DFT results

Calculations on trigonal SnGe₂Se₂Te in No. 156 with PET-MAD-S 1.6 (machine-learned potential) yield a formation energy per atom of -0.19 eV/atom.
With r2SCAN, we obtain for a neutral Rh(In) center in orthorhombic Rh₂InP in No. 59 (32-atom simulation cell) an electronic DOS in a window of about ±0.4 eV centered on the Fermi energy of 0.404 states/eV per atom.
With PET-OMat-S+D3(BJ) (machine-learned potential), we obtain for a two-dimensional structure of hexagonal TeAsCl in No. 186 (2 monolayers) an energy of cleavage of 0.45 J/m².
With r2SCAN, we obtain for a Zn(Tl) center (site 1 of 2) in rhombohedral RbScTl₂Cl₆ in No. 146 (x_Zn = 25%) a total magnetic moment per cell of 1 μ_B and a maximum atom-resolved spin moment of 0.335 μ_B.
Calculations on the (1 0 0) tetragonal Zr₂Ge surface in No. 139 (3.9 Å slab) with r2SCAN+rVV10 yield a calculated VBM–CBM gap of 0.00 eV.
With GAM, we obtain for a C(O) center (next to 2 Ni and 1 W) in monoclinic NiWO₄ in No. 13 (substitution level 1/16) (remark: not the ground state) a calculated electronic gap between occupied and empty levels of 0.000 eV.
Calculations on the (0 0 1) tetragonal IrRh₂ surface in No. 141 (5.7 Å slab) with optB88-vdW (remark: doubtful: it includes the strain energy of another functional's geometry) yield a γ_surf of 3.04 J/m².
With r2SCAN+SOC, we obtain for orthorhombic Ta₆NbWC₄N₄ in No. 42 (remark: doubtful: it includes the strain energy of another functional's geometry) a mixing energy relative to Ta₃NbC₂N₂ and Ta₃WC₂N₂ in the Pmm2 structure of -2.045 meV per atom.
With r2SCAN, we obtain for a two-dimensional structure of trigonal MnSeF in No. 156 (1L) (remark: doubtful: it includes the strain energy of another functional's geometry) a formation energy per atom of -1.56 eV/atom.
With r2SCAN, we obtain for the (100) surface of InGaAl3P5 in Imm2 (7.8 Å film) a CBM depth below vacuum of 4.15 eV.
With MACE-MPA-0 (machine-learned potential), we obtain for monoclinic RbKAgAs in No. 11 a compression modulus of 19 GPa.
Calculations on the (1 0 0) tetragonal CaPd₂GeSi surface in No. 107 (4.2 Å slab) with HSE06 yield a vacuum work function of 3.92 eV.